DFT results

tetragonal calcium copper arsenide (CaCu4As2) in P42/mnm, tetragonal / r²SCAN / orbital-resolved DOS at EF for Ca 3d (eV⁻¹ per Ca atom): 0.13 / orbital-resolved DOS at EF for Cu 3d (eV⁻¹ per Cu atom): 0.091 / orbital-resolved DOS at EF for As 4s (eV⁻¹ per As atom): 0.026 / orbital-resolved DOS at EF for As 4p (eV⁻¹ per As atom): 0.27
orthorhombic Y-Sc-Pt compound YSc3Pt2 in Pmc21, orthorhombic / r²SCAN / ħω_p (intraband, unscreened): 1.90 eV / lowest bare plasma energy over all polarisations: 1.56 eV / lowest plasmon energy: 12.93 eV / plasmonic quality factor −ε1/ε2 at 633 nm: 0.02 / solar-weighted absorptance of an optically thick sample: 49 % / visible transmittance T_vis at a film thickness of 10 nm: 31 %